Simulation summary

## Hf1 O2 (Pca21, no. 29), C_O-Zr_Hf pair, charge -1, spin 1/2, on the O site with 4 Hf at a mean 2.18 Å, about C1 symmetry, nucleus: O with 3 Hf at 2.14 to 2.22 Å and 1 Zr at 2.27 Å, 2.53 Å from the atom with the most spin
HSE06 results
remark: this charge is never the stable one; the electron may be partly the host's own
principal ¹⁷O hyperfine value (smallest in size): -16.2 MHz
principal ¹⁷O hyperfine value (middle in size): -16.3 MHz
principal ¹⁷O hyperfine value (largest in size): -42.8 MHz
core-polarization part of the isotropic ¹⁷O hyperfine coupling: 6.78 MHz

## gaseous Si(OH)2, name: dihydroxosilicon
binary-encounter-Bethe (BEB) theory on G0W0 levels//ωB97X-D3(BJ) results
remark: not checked against measurements
total electron-impact ionization cross section at 10 eV: 0.0361 Å²
total electron-impact ionization cross section at 12 eV: 0.359 Å²
total electron-impact ionization cross section at 15 eV: 1.07 Å²
total electron-impact ionization cross section at 20 eV: 2.54 Å²
total electron-impact ionization cross section at 30 eV: 4.70 Å²
total electron-impact ionization cross section at 50 eV: 6.56 Å²

## orthorhombic (Pca2_1) Hf0.5Zr0.5O2(001) ferroelectric capacitor with Ta-terminated TaN(111) electrodes at zero bias, 8-cation-layer single-domain film, chemically ordered alloy, rock-salt TaN electrodes strained to match it, abrupt interfaces, polarization relative to cubic fluorite, H-enriched top interface (1/2 atom added per outermost cation), polarized toward the bottom electrode
HSE06 band edges on the r2SCAN+rVV10 line-up results
remark: this method missed its lab check
electron barrier (interface that the polarization points away from): 1.33 eV
electron barrier (interface that the polarization points toward): 2.26 eV
hole barrier (interface that the polarization points away from): 4.46 eV
hole barrier (interface that the polarization points toward): 3.53 eV

## dissociation of adsorbed O2 into 2 adsorbed O on Ru(10-15) precovered with 1.2 2,3-dimethylbutadiene per nm², 1.69 nm² cell, dmbd: 2,3-dimethylbutadiene
optB88-vdW//rev-vdW-DF2 results
remark: the same calculation in rev-vdW-DF2 missed its lab check on clean surfaces' barriers; any barrier to entering the layer is left out
energy of the transition state relative to the gas-phase reactant: -2.95 eV

## bare Rh(111), band of the umbrella of CH3 bonded to N (mixed with the antisymmetric deformation of CH3 bonded to Si; 2 modes per cell) at the reacting site after the step SiMe3(NMe2) → SiMe3* + NMe2*, 1.0 nm² cell
r2SCAN+rVV10 results
remark: the product may have lower forms
share of the named motion in the band: 63 %

## non-crystalline Ga-Zn oxide of metal composition Ga:Zn = 1:5, O atom (neighbours Ga at 1.80 Å (which has 3 O), Ga at 1.86 Å (4 O), Zn at 1.99 Å (4 O); 2.76 Å from the defect) at an O vacancy (charge +2; the missing O was bonded to 2 Ga and 1 Zn; nearest metals Ga at 2.1 Å, Zn at 2.6 Å, Zn at 3.0 Å, Ga at 3.3 Å and Zn at 3.4 Å)
HSE06 ΔSCF on r2SCAN geometries results
remark: not checked against measurements; a learned potential made the glass; without the cell's charged background, about 0.2 eV higher per unit of positive charge
core-level O 1s binding-energy shift (relative to its element's mean in the defect-free film): 0.95 eV

## clean β-Mo2N (001) surface, ordered monolayer of the amine C18H39N (R-NH2 → RNH2*, R = octadecyl), surface density 5.54 molecules per nm², 1 in each cell
optB88-vdW on rev-vdW-DF2 geometries results
remark: not checked against measurements; r2SCAN+rVV10's magnetism here may be an artefact; noisy by about 0.05 eV
work function of the uncoated surface: 4.15 eV

## (2×1)-reconstructed Ge(100) surface with each dimer atom capped by one H, Al atom (in C2H6Al; bonded to 2 C, and to Ge of the surface) of the adsorbed product of the step Ge-H* + AlMe3 → Ge-AlMe2* + CH4, surface coverage 0.78 nm⁻²
PBEsol ΔSCF on r2SCAN+rVV10 geometries results
remark: not checked against measurements; the product may have lower forms
core-level Al 2p3/2 binding-energy shift (relative to Al bonded to 3 C in gaseous AlMe3): -1.37 eV

## the reaction CHCHCCHCH* → CHCHCCHC* + H* on Si-terminated HfSi(210) (axes b < c < a)
harmonic transition-state theory on r2SCAN+rVV10//rev-vdW-DF2 results
remark: the same calculation in rev-vdW-DF2 missed its lab check on barriers
log10 of the forward rate constant in s⁻¹ (200 °C): 3.4
log10 of the forward rate constant in s⁻¹ (300 °C): 5.1
log10 of the forward rate constant in s⁻¹ (400 °C): 6.3
log10 of the backward rate constant in s⁻¹ (300 °C, per site at unit coverages): 6.0

## H interstitial in amorphous In-Si-O (In:Si = 5:1), sample #4, 155 atoms
HSE06 + transition-state theory with r2SCAN prefactors results
remark: a learned potential made the glass; the activation energy is too high, to judge by measurements on In-Ga-Zn oxides
activation energy of the defect's diffusivity (charge +1, 100 to 400 °C): 1.36 eV
log10 of the diffusivity's Arrhenius prefactor in cm²/s (charge +1, 100 to 400 °C): -1.0

## the third transition state in the aqueous cleavage of the Si-N bond of Si(CH3)(NH2)2-NHSiH3 (a cluster model of SiCN) by water (helped by NH3), 3 further explicit waters, etchant at 1 mol/L, associative path; at this point: H transfer
ωB97M-V/SMD//B3LYP-D4 results
Si-N Wiberg bond order (bond to the leaving group): 0.51
intrinsic atomic orbital charge on the central Si: 1.67 e
intrinsic atomic orbital charge on the leaving N: -1.02 e

## bare W(110), surface W atom (bonded to 10 W, and to I of the adsorbate; level with the adsorbate-free surface's top heavy atom; one of 6 alike) beside reacted TiI4 (split into I3Ti (on W) and I (on W)), coverage 0.88 per nm²
r2SCAN+rVV10 results
remark: other products may be lower
shortest bond length W-W: 2.68 Å
longest bond length W-W: 3.16 Å
bond length W-I (to the adsorbate): 3.05 Å

## free-standing (100)-cut membrane of rutile-structured GeO2 (P42/mnm) comprising 6 cationic layers, (2×2) surface cell of 51 Å², 5 H2O adsorbed per side
LDA on r2SCAN+rVV10 geometries results
remark: not checked against measurements; some molecules are loosely bound and turn easily; sensitive to the arrangement of H
magnitude of the difference between its faces' vacuum levels: 0.01 eV

## amorphous In-Ga-Zn oxide (In:Ga:Zn = 1:3:2), O atom (bonded to 3 Ga; 3.54 Å from the defect) at an O vacancy (charge +2; the missing O was bonded to 2 Ga and 1 Zn; nearest metals Ga at 1.9 Å, Zn at 2.1 Å, Ga at 2.6 Å, Ga at 3.2 Å and Zn at 3.3 Å)
r2SCAN results
remark: not checked against measurements; a learned potential made the glass; without the cell's charged background, about 0.2 eV higher per unit of positive charge; with the core hole its sign may differ
initial-state O 1s binding-energy shift (relative to its element's mean in the defect-free film): 0.16 eV
initial-state O 1s binding-energy shift (relative to the same atom without the defect): -0.47 eV

## GaN(0001) with three F for every four top Ga atoms and adsorbed SiH2Cl2, intact molecule, surface coverage 0.95 nm^-2
HSE06-D3//r2SCAN+rVV10 results
remark: not checked against measurements; the slab has an unscreened polarization field; at best metastable, as a reacted form is lower in r2SCAN+rVV10; a bond of the surface opens
adsorption energy (negative if bound): -1.69 eV

## elementary step SiCl4(ads) → SiCl3(ads) + Cl(ads) on Ni-terminated δ-Ni2Si(100) (cell axes b < a < c) at Ni precoverage of 22.9 nm⁻², A = 1.05 nm²
harmonic transition-state theory on r2SCAN+rVV10//rev-vdW-DF2 results
remark: the same calculation in rev-vdW-DF2 missed its lab check on clean surfaces' barriers; may include the slab's own magnetism; the saddle is mainly another motion than the bond's breaking; may be too fast, as any rise to the separated fragments isn't counted; further bonds break past the saddle
log10 of the forward rate constant in s⁻¹ (200 °C): 11.0
log10 of the forward rate constant in s⁻¹ (300 °C): 11.2
log10 of the forward rate constant in s⁻¹ (400 °C): 11.4
log10 of the reaction probability per collision from the gas (300 °C): 0.0

## rearranged form of amorphous SiO2 with F, one impact of a neutral 50 eV Ar atom, incident along the normal, on a line that passes 0.56 Å from F 1.4 Å below the top and 0.92 Å from Si 2.3 Å below the top, slab at 0 K, depths below the host's highest atom, negative above it
r2SCAN molecular dynamics results
remark: one trajectory, not a mean; a learned potential made the glass
kinetic energy of the projectile (at 0.8 fs): 50.02 eV
kinetic energy of the projectile (at 5 fs): 49.87 eV
kinetic energy of the projectile (at 9.2 fs): 47.91 eV
kinetic energy of the projectile (at 13.7 fs): 35.50 eV
kinetic energy of the projectile (at 15.7 fs): 26.55 eV
kinetic energy of the projectile (at 19.9 fs): 15.06 eV

## SiHCl2 adsorbed on (112)-oriented, Si-terminated tetragonal MoSi2 after prior adsorption of 5.6 I atoms/nm², A = 1.24 nm²
rev-vdW-DF2 results
remark: the surface itself rearranges; the layer rearranges into a higher form than its reference, and a lower one may exist; the search may have missed a lower arrangement of the layer
net Bader charge on the adsorbate: -0.16 e
work function change on adsorption: -0.07 eV
highest harmonic wavenumber of the adsorbate: 2175 cm-1

## reaction ZrF4* + SiCl3* → ZrF3* + SiCl3F* on Si-terminated ZrSi2(021) (axes c < a < b)
optB88-vdW//rev-vdW-DF2 results
remark: this method puts whole depositions too far uphill
reaction energy (each species adsorbed separately): 0.84 eV

## AlSb (F-43m), recoiling Al atom, bonded to 4 Sb, 144-atom cell at 0 K, kicked along [1 1 0.17], 28° from pointing at a bonded neighbour, on a line that passes 0.5 Å from the Al atom 4.3 Å ahead
r2SCAN molecular dynamics results
remark: not checked against measurements
energy stored in the relaxed damage (after a recoil of 15.7 eV): 2.57 eV
energy stored in the relaxed damage (after a recoil of 17.2 eV): 4.64 eV

## diffusion of the interstitial O in bulk NiSi2
RPBE results
remark: the same calculation in r2SCAN missed its lab check
migration barrier: 0.84 eV

## amorphous Ga2O3 with one added Ir atom, charge state +3, averaged over the lowest-energy site in each cell
r2SCAN results
remark: this method missed its lab check; a learned potential made the glass
distance from Ir to its nearest atom: 1.93 Å

## missing N atom near the interface of an Al2O3 film on Al0.25Ga0.75N(0001), 3.5 Å deep in Al0.25Ga0.75N from interface 2, the N-polar (000-1) face of Al0.25Ga0.75N in contact with Al2O3, 4-fold Ga coordinated
HSE06 results
remark: one site in one model; a metastable level; not converged with the cell's size; this method missed its lab check
transition level above valence band of Al0.25Ga0.75N (+3/+2): 1.23 eV
transition level below conduction band of Al0.25Ga0.75N (+3/+2): 2.49 eV
transition level above valence band of amorphous Al2O3 (+3/+2): 2.27 eV
transition level below conduction band of amorphous Al2O3 (+3/+2): 3.17 eV

## short-circuited TiN(001)/KNbO3(001)/TiN(001) heterostructure with KNbO3 in the tetragonal P4mm phase, 16 cation planes thick, ending in NbO2 below and KO above, rock-salt TiN strained to fit the film, started as one domain, polarized toward the top interface, polarity named as it started
TASK on r2SCAN+rVV10 geometries results
remark: not checked against measurements; the electrode is strained by up to 6.0%; the film split into two opposed domains, so its polarization and field are only means; carriers spilled into the film in r2SCAN+rVV10, so barriers and fields reflect a pinned band edge, not the interface; rough, as the potential in the film isn't linear
out-of-plane electric field in the film (negative if it opposes the polarization): -1.0 MV/cm

## monoclinic Ga2O3, C_O-Li_Ga pair, charge +1, spin 1/2, on the Ga site with 6 O at a mean 2.00 Å and the O site with 4 Ga at a mean 2.01 Å, about Cs symmetry, nucleus: Ga with 3 O at 1.83 to 1.84 Å and 1 C at 2.01 Å, 2.01 Å from the atom with the most spin
HSE06 results
remark: this charge is never the stable one; the isotropic part lacks core polarization
principal ⁶⁹Ga hyperfine value (smallest in size): 375 MHz
principal ⁶⁹Ga hyperfine value (middle in size): 378 MHz
principal ⁶⁹Ga hyperfine value (largest in size): 432 MHz

## Al1 Os1 (Pm-3m, no. 221), free-standing 0.57 nm diameter [110] nanowire, modeled as a periodic Al4Os4 cell of 8 atoms
r2SCAN results
share of the bulk's bonds lost in the ideal cut (bonds of up to 3.12 Å): 46 %
share of undercoordinated atoms in the ideal cut: 100 %

## reaction Si3H8* → SiH3SiH2* + SiH3* on Si-terminated C54-TiSi2(111) precovered with 10.3 CH3 per nm², A = 1.36 nm²
optB88-vdW//rev-vdW-DF2 results
remark: the same calculation in rev-vdW-DF2 missed its lab check on clean surfaces' barriers; the surface itself rearranges; it may split as it lands; the layer has a lower arrangement that the search missed; may include a further rebuilding of the surface; only an estimate, as no saddle converged
activation barrier from the adsorbed reactant: 3.02 eV

## gaseous Mo(EtCp)2H, name: bis(ethylcyclopentadienyl)hydridomolybdenum
G0W0@ωB97X-D3(BJ)//ωB97X-D3(BJ) results
remark: not checked against measurements
binding energy of occupied level 7 (counted from the highest, with levels of like energy grouped): 9.6 eV
binding energy of occupied level 8 (counted from the highest, with levels of like energy grouped): 12.0 eV
binding energy of occupied level 9 (counted from the highest, with levels of like energy grouped): 12.2 eV
binding energy of occupied level 10 (counted from the highest, with levels of like energy grouped): 12.6 eV
binding energy of occupied level 11 (counted from the highest, with levels of like energy grouped): 13.0 eV
binding energy of occupied level 12 (counted from the highest, with levels of like energy grouped): 13.6 eV

## entrance-channel complex of the gas-phase W(CH3)6 + CH3 → W(CH2)(CH3)5 + CH4 abstraction, doublet state
ωB97M-V//ωB97X-D3(BJ) results
remark: not checked against measurements
enthalpy at 298 K relative to the separated reactants: -0.4 kJ/mol

## a single Ag adatom at a B step (with a triangular microfacet) of Al(111)
transition-state theory on PBEsol with r2SCAN+rVV10's prefactor results
remark: the same calculation in r2SCAN+rVV10 missed its lab check on barriers
rate per path of hopping along the step's foot (25 °C): 26000 s⁻¹
rate per path of hopping along the step's foot (100 °C): 1e+06 s⁻¹
rate per path of hopping along the step's foot (250 °C): 6.5e+07 s⁻¹
rate per path of hopping along the step's foot (400 °C): 6.6e+08 s⁻¹

## the reaction MoO2Br2* → MoOBr2* + O* on Si-terminated Mo3Si(110) precovered with 17.7 Mo per nm², 1.35 nm² cell
rev-vdW-DF2 results
remark: this method missed its lab check on clean surfaces' barriers; the barrier may be too high, as the path starts above the reactants' lowest state
energy of the transition state relative to the gas-phase reactant: -7.11 eV

## Ir1 O2 (P42/mnm, no. 136), dissolved Mn, chemical potentials bounded by the elemental phases or spontaneous vacancy formation, competing compounds not considered
PBEsol on r2SCAN geometries results
remark: not checked against measurements
equilibrium activation energy of diffusion as an interstitial, from its most stable site (Ir-rich): 4.51 eV
equilibrium activation energy of diffusion as an interstitial, from its most stable site (O-rich): 7.16 eV